1. ZrTiO4 [P2/c], (001) surface, 10.2 Å film: PBEsol VBM depth below vacuum 6.1 eV
2. zirconia (ZrO2), (001)-oriented film, about 8 Å thick, with selenium in place of the outermost oxygen: PBE+SOC VBM depth below vacuum 5.8 eV
3. hafnium oxide (HfO2), (001)-oriented film, thickness t ≈ 8 Å: RPBE VBM depth below vacuum 5.1 eV
4. ScSbSTe2, freestanding sheet: r2SCAN (remark: doubtful) VBM depth below vacuum 4.6 eV